We ran transition-state theory on optB88-vdW//r2SCAN+rVV10 on the reaction Hf(NMe2)4 → C8H23HfN4* + H* (by C-H scission; Hf(NMe2)4 = tetrakis(dimethylamido)hafnium) at a full inhibitor layer of 3-hexyne (bound by hexyne → C6H9* + ½ H2; 3.4 per nm²), less one molecule per cell, on clean W(110) (1.48 nm² cell, gas at 10 Pa) (remark: not checked against measurements; with estimated vibrations) and found that its Arrhenius E_a of the reaction from the adsorbed state at 250 °C is 0.72 eV, its log10 of the rate constant from the adsorbed state in s⁻¹ at 250 °C is 1.6, its log10 of the reverse rate constant in s⁻¹ at 250 °C is 7.8 and its log10 of the reaction probability per surface collision at 250 °C is -8.4.
We ran transition-state theory on optB88-vdW//r2SCAN+rVV10 on the reaction [C4H9O3P]H* + HfI4 → [C4H9O3P]HfI3* + HI at a full inhibitor layer of butylphosphonic acid (bound by BuPO3H2 + OH* → PC4H10O3* + H2O; 3.4 per nm²), less one molecule per cell, on OH-terminated amorphous SiO₂ (4.1 OH nm⁻²) (1.45 nm² cell, gas at 10 Pa) (remark: not checked against measurements; from a constrained structure, not a true saddle; one patch of a glass that a learned potential made; the products lie above the transition state; the slab has a lower form; with estimated vibrations) and found that its Arrhenius E_a of the reaction from the adsorbed state at 250 °C is 0.45 eV, its log10 of the rate constant from the adsorbed state in s⁻¹ at 250 °C is 8.8 and its log10 of the reaction probability per surface collision at 250 °C is 0.0.
When the reaction RuCpEt(CO)2 → Ru(C5H5)Et(CO)* + CO* (RuCpEt(CO)2 = dicarbonyl(cyclopentadienyl)(ethyl)ruthenium) at a full inhibitor layer of (dimethylamino)trimethylsilane (bound by SiMe3(NMe2) → SiC5H14N* + ½ H2; 1.9 per nm²) on clean Ru(0001) (1.57 nm² cell, gas at 10 Pa) is calculated with transition-state theory on r2SCAN+rVV10 (remark: not checked against measurements; from a constrained structure, not a true saddle; the inhibitors move aside, over an unknown barrier; the top may be a constrained point on the way into the layer; with estimated vibrations), the Arrhenius E_a of the reaction from the adsorbed state at 250 °C is 0.49 eV, the log10 of the frequency factor for reaction of the adsorbed molecule in s⁻¹ at 250 °C is 12.1, the log10 of the rate constant from the adsorbed state in s⁻¹ at 250 °C is 7.3, the log10 of the reverse rate constant in s⁻¹ at 250 °C is -10.2 and the log10 of the reaction probability per surface collision at 250 °C is -6.1.
When the reaction O-H* + Ru(EtCp)(NC4H4) → O-Ru(EtCp)* + pyrrole (Ru(EtCp)(NC4H4) = (ethylcyclopentadienyl)(pyrrolyl)ruthenium) on TiN(111) surface with a full O monolayer at bulk-continuation N sites, one in three O present as O-H (0.93 nm² cell, gas at 10 Pa) is calculated with transition-state theory on optB88-vdW//r2SCAN+rVV10 (remark: r2SCAN+rVV10 missed its lab check on sticking probabilities; a higher saddle may lie on the way; an unconfirmed saddle), the Arrhenius E_a of the reaction from the adsorbed state at 250 °C is 1.46 eV, the log10 of the rate constant from the adsorbed state in s⁻¹ at 250 °C is -0.5 and the log10 of the reaction probability per surface collision at 250 °C is -5.7.
When the reaction Ru(tmm)(CO)3 → Ru(tmm)(CO)2* + CO (Ru(tmm)(CO)3 = tricarbonyl(trimethylenemethane)ruthenium) at a full inhibitor layer of bis(dimethylamino)dimethylsilane (bound by SiMe2(NMe2)2 + H* → SiC4H12N* + C2H7N; 1.8 per nm²), less one molecule per cell, on OH-terminated amorphous Al₂O₃ (7.2 OH nm⁻²) (1.11 nm² cell, gas at 10 Pa) is calculated with transition-state theory on HSE06-D3(BJ)//r2SCAN+rVV10 (remark: not checked against measurements; an unconfirmed saddle; one patch of a glass that a learned potential made; the slab has a lower form; with estimated vibrations), the Arrhenius E_a of the reaction from the adsorbed state at 250 °C is 1.66 eV, the log10 of the rate constant from the adsorbed state in s⁻¹ at 250 °C is -2.5, the log10 of the reverse rate constant in s⁻¹ at 250 °C is 4.6 and the log10 of the reaction probability per surface collision at 250 °C is -13.1.
We ran transition-state theory on r2SCAN+rVV10 on the reaction C5H7O2* + H2O → Hacac + OH* at a full inhibitor layer of acetylacetone (enol) (bound by Hacac + OH* → C5H7O2* + H2O; 2.0 per nm²) on OH-terminated amorphous TiO₂ (4.1 OH nm⁻²) (1.46 nm² cell, gas at 10 Pa) (remark: this method missed its lab check on layers' densities and losses; one patch of a glass that a learned potential made) and found that its Arrhenius E_a of the reaction from the adsorbed state at 250 °C is 0.68 eV, its log10 of the frequency factor for reaction of the adsorbed molecule in s⁻¹ at 250 °C is 12.1, its log10 of the rate constant from the adsorbed state in s⁻¹ at 250 °C is 5.5, its log10 of the reverse rate constant in s⁻¹ at 250 °C is 11.9, its E_a for desorption of the gaseous product (Arrhenius, 250 °C) is 0.73 eV and its log₁₀ of the Arrhenius prefactor for desorption of the gaseous reaction product, in s⁻¹, at 250 °C is 18.4.
We ran transition-state theory on HSE06-D3(BJ)//r2SCAN+rVV10 on the reaction O-H* + RuO4 → O-RuO3(OH)* on OH-terminated amorphous Ta₂O₅ (4.7 OH nm⁻²) (1.27 nm² cell, gas at 10 Pa) (remark: r2SCAN+rVV10 missed its lab check on sticking probabilities; a lower path may exist; one patch of a glass that a learned potential made; the slab has a lower form) and found that its Arrhenius E_a of the reaction from the adsorbed state at 250 °C is 1.81 eV, its log10 of the rate constant from the adsorbed state in s⁻¹ at 250 °C is -6.4, its log10 of the reverse rate constant in s⁻¹ at 250 °C is 9.5 and its log10 of the forward rate per site in s⁻¹ at 250 °C, ignoring the reverse reaction is -10.8.
When the reaction SiH3Me → SiH2Me* + H* (SiH3Me = methylsilane) on bare Si(100), with buckled dimers (p(2×2)) (1.18 nm² cell, gas at 10 Pa) is calculated with transition-state theory on rev-vdW-DF2//r2SCAN+rVV10 (remark: this method missed its lab check on sticking probabilities; a lower path may exist), the Arrhenius E_a of the reaction from the adsorbed state at 250 °C is 0.34 eV, the log10 of the rate constant from the adsorbed state in s⁻¹ at 250 °C is 9.0, the log10 of the reverse rate constant in s⁻¹ at 250 °C is -5.8 and the log10 of the reaction probability per surface collision at 250 °C is -2.2.
We ran transition-state theory on optB88-vdW//r2SCAN+rVV10 on the reaction aniline → NHPh* + H* (by N-H scission, opening one of the surface's Si-Ge bonds) on Si0.5Ge0.5(100)-(2×1), with one H on each dimer atom (1.22 nm² cell, gas at 10 Pa) (remark: r2SCAN+rVV10 missed its lab check on sticking probabilities; one random arrangement of the alloy) and found that its Arrhenius E_a of the reaction from the adsorbed state at 250 °C is 0.85 eV, its log10 of the rate constant from the adsorbed state in s⁻¹ at 250 °C is 3.0, its log10 of the reverse rate constant in s⁻¹ at 250 °C is 2.7 and its log10 of the forward rate per site in s⁻¹ at 250 °C, ignoring the reverse reaction is -4.9.
We ran transition-state theory on r2SCAN+rVV10 on the reaction Ru(dmbd)(CO)3 → Ru(dmbd)(CO)2* + CO (Ru(dmbd)(CO)3 = tricarbonyl(2,3-dimethylbutadiene)ruthenium) on amorphous MoO3 with 4.1 OH per nm² (a model of molybdenum's native oxide) (1.46 nm² cell, gas at 10 Pa) (remark: this method missed its lab check on sticking probabilities; an approximate top, which may be no true saddle; an electron probably moves on adsorption; its electronic state is in doubt; one patch of a glass that a learned potential made) and found that its Arrhenius E_a of the reaction from the adsorbed state at 250 °C is 0.98 eV, its log10 of the frequency factor for reaction of the adsorbed molecule in s⁻¹ at 250 °C is 13.4 and its log10 of the rate constant from the adsorbed state in s⁻¹ at 250 °C is 3.9.
We ran transition-state theory on r2SCAN+rVV10 on the reaction [CH3O3S]* + Ru(tmm)(CO)3 → [CH3O3S]Ru(tmm)(CO)2* + CO (Ru(tmm)(CO)3 = tricarbonyl(trimethylenemethane)ruthenium) at a full inhibitor layer of methanesulfonic acid (bound by MeSO3H → CH3SO3* + ½ H2; 5.4 per nm²) on bare Cu(111) (1.48 nm² cell, gas at 10 Pa) (remark: not checked against measurements; an unconfirmed saddle; the reference layer relaxed to a lower form; with estimated vibrations) and found that its Arrhenius E_a of the reaction from the adsorbed state at 250 °C is 1.87 eV, its log10 of the frequency factor for reaction of the adsorbed molecule in s⁻¹ at 250 °C is 13.0, its log10 of the rate constant from the adsorbed state in s⁻¹ at 250 °C is -5.0, its log10 of the reverse rate constant in s⁻¹ at 250 °C is 7.5 and its log10 of the reaction probability per surface collision at 250 °C is -18.8.
When the reaction O-H* + MoO2Cl2 → O-MoO2Cl* + HCl at a full inhibitor layer of acetic acid (bound by AcOH + OH* → C2H3O2* + H2O; 5.7 per nm²), less one molecule per cell, on wurtzite CoO(0001) with 5.7 bridging OH per nm² (a model of native cobalt oxide) (1.40 nm² cell, gas at 10 Pa) is calculated with transition-state theory on optB88-vdW//r2SCAN+rVV10 (remark: not checked against measurements; a higher saddle may lie on the way; this method nearly closes the oxide's gap; with estimated vibrations), the Arrhenius E_a of the reaction from the adsorbed state at 400 °C is 0.77 eV, the log10 of the rate constant from the adsorbed state in s⁻¹ at 400 °C is 7.4, the log10 of the reverse rate constant in s⁻¹ at 400 °C is 10.0 and the log10 of the reaction probability per surface collision at 400 °C is 0.0.
We ran transition-state theory on optB88-vdW//r2SCAN+rVV10 on the reaction N-H* + HfCl4 → N-HfCl3* + HCl at a full inhibitor layer of benzenethiol (bound by PhSH + NH2* → C6H5S* + NH3; 3.4 per nm²), less one molecule per cell, on amorphous Si₃N₄ with surface densities of 4.3 NH₂ and 4.3 NH per nm² (1.16 nm² cell, gas at 10 Pa) (remark: not checked against measurements; its edge-sharing tetrahedra may be unusually reactive; one patch of a glass that a learned potential made; the slab has a lower form; with estimated vibrations) and found that its Arrhenius E_a of the reaction from the adsorbed state at 250 °C is 1.53 eV, its log10 of the rate constant from the adsorbed state in s⁻¹ at 250 °C is -1.7, its log10 of the reverse rate constant in s⁻¹ at 250 °C is 6.9, its E_a for desorption of the gaseous product (Arrhenius, 250 °C) is 0.43 eV, its base-10 logarithm of the product desorption rate constant in s⁻¹ at 250 °C is 11.7 and its log10 of the reaction probability per surface collision at 250 °C is -7.1.
When the reaction [C2H3O2]* + HfCp2Me2 → Me* + [C2H3O2]Hf(C5H5)2Me* (HfCp2Me2 = bis(cyclopentadienyl)dimethylhafnium) at a full inhibitor layer of acetic acid (bound by AcOH + OH* → C2H3O2* + H2O; 6.7 per nm²) on OH-terminated amorphous HfO₂ (6.7 OH nm⁻²) (1.19 nm² cell, gas at 10 Pa) is calculated with transition-state theory on ωB97M-V//r2SCAN+rVV10 (remark: not checked against measurements; from a constrained structure, not a true saddle; one patch of a glass that a learned potential made; with estimated vibrations), the Arrhenius E_a of the reaction from the adsorbed state at 250 °C is 1.85 eV, the log10 of the rate constant from the adsorbed state in s⁻¹ at 250 °C is -6.6, the log10 of the reverse rate constant in s⁻¹ at 250 °C is 11.8 and the log10 of the forward rate per site in s⁻¹ at 250 °C, ignoring the reverse reaction is -12.2.
We ran transition-state theory on rev-vdW-DF2//r2SCAN+rVV10 on the reaction [C4H9O3P]H* + HfCl4 → [C4H9O3P]HfCl3* + HCl at a full inhibitor layer of butylphosphonic acid (bound by BuPO3H2 → PC4H10O3* + ½ H2; 5.9 per nm²), less one molecule per cell, on clean Mo(110) (1.54 nm² cell, gas at 10 Pa) (remark: not checked against measurements; a higher saddle may lie on the way; a lower path may exist; the reference layer relaxed to a lower form; with estimated vibrations) and found that its Arrhenius E_a of the reaction from the adsorbed state at 250 °C is 2.48 eV, its log10 of the rate constant from the adsorbed state in s⁻¹ at 250 °C is -11.5 and its log10 of the reaction probability per surface collision at 250 °C is -25.7.
When the reaction O-H* + Hf(NMe2)4 → O-Hf(NMe2)3* + HNMe2 (Hf(NMe2)4 = tetrakis(dimethylamido)hafnium) at a full inhibitor layer of trimethoxy(propyl)silane (bound by Si(nPr)(OMe)3 + H* → SiC5H13O2* + CH4O; 2.3 per nm²), less one molecule per cell, on hydroxylated monoclinic ZrO₂(1̄11) facet bearing 4.5 bridging OH groups per square nanometer (1.33 nm² cell, gas at 10 Pa) is calculated with transition-state theory on rev-vdW-DF2//r2SCAN+rVV10 (remark: not checked against measurements; with estimated vibrations), the Arrhenius E_a of the reaction from the adsorbed state at 250 °C is 0.23 eV, the log10 of the rate constant from the adsorbed state in s⁻¹ at 250 °C is 10.9, the log10 of the reverse rate constant in s⁻¹ at 250 °C is 6.6 and the log10 of the reaction probability per surface collision at 250 °C is -0.1.